Formula  Space group  System  Method  Result
HfIrNi2Ge2  P4mm  -  PBEsol+DMFT  largest long-lived d-shell local moment in the paramagnetic state 0.085 μ_B; maximum instantaneous local moment of a d shell 0.986 μ_B; quasi-particle mass in units of the bare band mass 1.150
orthorhombic CaFe2Al3  Cmcm, orthorhombic  -  PBEsol+DMFT  largest long-lived d-shell local moment in the paramagnetic state 1.174 μ_B; maximum instantaneous local moment of a d shell 2.024 μ_B
CaMg3CuSe5  Imm2  -  PBEsol+DMFT  largest long-lived d-shell local moment in the paramagnetic state 0.049 μ_B; maximum instantaneous local moment of a d shell 0.437 μ_B; quasi-particle mass in units of the bare band mass 1.018
monoclinic Ta4W3Mo4  C2/m, monoclinic  (1 1 0) facet, thickness t = 8.9 Å  PBEsol+DMFT  largest long-lived d-shell local moment in the paramagnetic state 0.115 μ_B; maximum instantaneous local moment of a d shell 1.797 μ_B; quasi-particle mass in units of the bare band mass 1.043
tetragonal FeCo5Ni2  I4/mmm, tetragonal  (1 0 0) facet, thickness t = 3.5 Å  PBEsol+DMFT  largest long-lived d-shell local moment in the paramagnetic state 2.781 μ_B; maximum instantaneous local moment of a d shell 2.916 μ_B
monoclinic CoSb2  P21/c  -  PBEsol+DMFT  largest long-lived d-shell local moment in the paramagnetic state 0.000 μ_B; maximum instantaneous local moment of a d shell 1.343 μ_B; quasi-particle mass in units of the bare band mass 1.196
monoclinic nickel(II) tungstate (NiWO4)  C2/m, monoclinic  Ga(Ni) (site 2 of 2), sublattice concentration 1/4  PBEsol+DMFT  largest long-lived d-shell local moment in the paramagnetic state 1.862 μ_B; maximum instantaneous local moment of a d shell 1.911 μ_B
tetragonal CoNi5In2  I4/mmm, tetragonal  -  PBEsol+DMFT  largest long-lived d-shell local moment in the paramagnetic state 1.237 μ_B; maximum instantaneous local moment of a d shell 1.681 μ_B; quasi-particle mass in units of the bare band mass 2.909
SnSb2Te4  R-3m  Co substituting for Sb, 1 in 8  PBEsol+DMFT  largest long-lived d-shell local moment in the paramagnetic state 0.448 μ_B; maximum instantaneous local moment of a d shell 1.378 μ_B
orthorhombic W4Ru3Co  Fmmm, orthorhombic  -  PBEsol+DMFT  largest long-lived d-shell local moment in the paramagnetic state 0.202 μ_B; maximum instantaneous local moment of a d shell 1.532 μ_B; quasi-particle mass in units of the bare band mass 1.145
hexagonal VMo2TaS8  P-6m2, hexagonal  neutral Ta(Mo), 36-site supercell  PBEsol+DMFT  largest long-lived d-shell local moment in the paramagnetic state 0.568 μ_B; maximum instantaneous local moment of a d shell 1.838 μ_B
cubic Rh3Ga  Pm-3m, cubic  (1 1 1) facet, thickness t = 13.1 Å  PBEsol+DMFT  largest long-lived d-shell local moment in the paramagnetic state 0.192 μ_B; maximum instantaneous local moment of a d shell 1.274 μ_B; quasi-particle mass in units of the bare band mass 1.227
tetragonal RhGa4  P-421c, tetragonal  (0 0 1) facet, thickness t = 6.5 Å  PBEsol+DMFT  largest long-lived d-shell local moment in the paramagnetic state 0.042 μ_B; maximum instantaneous local moment of a d shell 1.155 μ_B; quasi-particle mass in units of the bare band mass 1.033
tetragonal Sr2Cu2CoO2Se2  I4/mmm, tetragonal  (1 0 0) facet, thickness t = 3.9 Å  PBEsol+DMFT  largest long-lived d-shell local moment in the paramagnetic state 1.955 μ_B; maximum instantaneous local moment of a d shell 2.012 μ_B
rhombohedral LaCuO3  -  Y(La), sublattice concentration 1/8  PBEsol+DMFT  largest long-lived d-shell local moment in the paramagnetic state 0.111 μ_B; maximum instantaneous local moment of a d shell 0.941 μ_B
tetragonal HfFeAl5  P4/mmm, tetragonal  Zn(Fe), sublattice concentration 1/4  PBEsol+DMFT  largest long-lived d-shell local moment in the paramagnetic state 0.167 μ_B; maximum instantaneous local moment of a d shell 1.629 μ_B
hexagonal Nb3S4  P63/m, hexagonal  -  PBEsol+DMFT  largest long-lived d-shell local moment in the paramagnetic state 0.118 μ_B; maximum instantaneous local moment of a d shell 1.657 μ_B
hexagonal TaNb2MoS8  P-6m2, hexagonal  neutral V(S) (site 4 of 4), 48-site supercell  PBEsol+DMFT  largest long-lived d-shell local moment in the paramagnetic state 0.244 μ_B; maximum instantaneous local moment of a d shell 1.746 μ_B
tetragonal AlTiTaO6  P42nm, tetragonal  (1 0 0) facet, thickness t = 6.9 Å  PBEsol+DMFT  largest long-lived d-shell local moment in the paramagnetic state 0.000 μ_B; maximum instantaneous local moment of a d shell 1.187 μ_B
tetragonal MgNiSi3  I4mm, tetragonal  neutral Si(Mg), 25-site supercell  PBEsol+DMFT  largest long-lived d-shell local moment in the paramagnetic state 0.035 μ_B; maximum instantaneous local moment of a d shell 0.951 μ_B
cubic Ti4Cu3O12  Im-3, cubic  -  PBEsol+DMFT  largest long-lived d-shell local moment in the paramagnetic state 0.267 μ_B; maximum instantaneous local moment of a d shell 0.849 μ_B
rhombohedral Ti2Pd2Sn  R-3m, rhombohedral  (0001) facet, thickness t = 14.2 Å  PBEsol+DMFT  largest long-lived d-shell local moment in the paramagnetic state 0.509 μ_B; maximum instantaneous local moment of a d shell 1.705 μ_B; quasi-particle mass in units of the bare band mass 1.379
hexagonal BaRh2In  P63/mmc, hexagonal  (10-10) facet, thickness t = 12.0 Å  PBEsol+DMFT  largest long-lived d-shell local moment in the paramagnetic state 0.134 μ_B; maximum instantaneous local moment of a d shell 1.154 μ_B; quasi-particle mass in units of the bare band mass 1.207
monoclinic Hf3VS8  P2/m, monoclinic  Nb(Hf) (site 1 of 3), sublattice concentration 1/6  PBEsol+DMFT  largest long-lived d-shell local moment in the paramagnetic state 1.364 μ_B; maximum instantaneous local moment of a d shell 2.074 μ_B
Rh6NiAl5  Cmmm  (010) surface, 6.3 Å film  PBEsol+DMFT  largest long-lived d-shell local moment in the paramagnetic state 0.552 μ_B; maximum instantaneous local moment of a d shell 1.137 μ_B; quasi-particle mass in units of the bare band mass 1.501
zircon-type lutetium vanadate  -  Pd(V), sublattice concentration 1/6  PBEsol+DMFT  largest long-lived d-shell local moment in the paramagnetic state 0.461 μ_B; maximum instantaneous local moment of a d shell 1.273 μ_B
LaMn2GeSi  I4mm  -  PBEsol+DMFT  largest long-lived d-shell local moment in the paramagnetic state 2.574 μ_B; maximum instantaneous local moment of a d shell 3.027 μ_B
tetragonal Cr3Mn4  I4/mmm, tetragonal  (0 0 1) facet, thickness t = 9.7 Å  PBEsol+DMFT  largest long-lived d-shell local moment in the paramagnetic state 0.729 μ_B; maximum instantaneous local moment of a d shell 2.254 μ_B; quasi-particle mass in units of the bare band mass 1.665
tetragonal RuCo2Ni2Al5  P4mm, tetragonal  (1 1 0) facet, thickness t = 4.1 Å  PBEsol+DMFT  largest long-lived d-shell local moment in the paramagnetic state 0.624 μ_B; maximum instantaneous local moment of a d shell 1.450 μ_B; quasi-particle mass in units of the bare band mass 1.703
cubic TaMn4Ga  F-43m, cubic  -  PBEsol+DMFT  largest long-lived d-shell local moment in the paramagnetic state 0.790 μ_B; maximum instantaneous local moment of a d shell 2.134 μ_B
tetragonal La4Ni3Sb8  P-4m2, tetragonal  neutral V(Ni) (site 2 of 3), 30-site supercell  PBEsol+DMFT  largest long-lived d-shell local moment in the paramagnetic state 0.093 μ_B; maximum instantaneous local moment of a d shell 0.970 μ_B
rhombohedral CrRuFeGe  R3m, rhombohedral  neutral V(Ge), 32-site supercell  PBEsol+DMFT  largest long-lived d-shell local moment in the paramagnetic state 2.301 μ_B; maximum instantaneous local moment of a d shell 2.822 μ_B